First-principles data

| Compound | Space group | Functional | Average Bader charge of Rb [e] | Average Bader charge of Ni [e] | Average Bader charge of Te [e] |
|---|---|---|---|---|---|
| RbNi2Te3 | P-3m1 | r2SCAN+rVV10 | 0.78 | 0.06 | -0.30 |